DFT results

formula & space group & case & method & result \\
\hline
InGa4AlN6 & Cm & (010) in-plane biaxial strain of +1% & PET-OMat-S (machine-learned potential) & energy difference ΔE with respect to the unstrained lattice 2.675 meV/atom; mean in-plane stress σ_∥ (positive = tensile) 3.411 GPa \\
Pd3Ga & Pm-3m & - & GGA-PBEsol & density of electronic states g(E) within roughly 0.2 eV on either side of the Fermi level 0.870 states/eV per atom; ⟨v_F⟩ 3.268 10⁵ m/s \\